crystal  case  method  remark  result
amorphous InGaZnO4  In atom (bonded to 5 O at 2.09 to 2.31 Å), defect-free, melt-quenched sample 8  r2SCAN  such values missed their lab check, which had only other elements; a learned potential made the glass  ¹¹⁵In quadrupolar coupling constant C_Q 438 MHz; η (EFG) 0.24
the reaction H2O* → OH* + H* on Mo(110) precovered with 15.2 O per nm²  1.12 nm² cell  optB88-vdW//rev-vdW-DF2  the same calculation in rev-vdW-DF2 missed its lab check on clean surfaces' barriers; the surface itself rearranges; the barrier may be too high, as the path starts above the reactants' lowest state; the layer rearranges into a higher form than its reference, and a lower one may exist  activation energy (E_a) relative to the adsorbed reactant state 4.05 eV; reverse activation barrier from the separately adsorbed products 3.14 eV